DFT results

formula; system; method; remark; defect-induced shift in the Zr 3d binding energy of the same atom [eV]
a-ZrO2-coated a-SiO2; "Zr atom (bonded to 7 O at 1.97 to 2.55 Å; 2.8 Å from the defect's centre; 2.9 Å into the amorphous ZrO2 from the interface) at interstitial H (charge +1; 4.6 Å into the amorphous ZrO2 from the interface) in a stack"; HSE06 ΔSCF; "atoms' shifts narrowly missed their lab check; one small model of the interface"; 0.46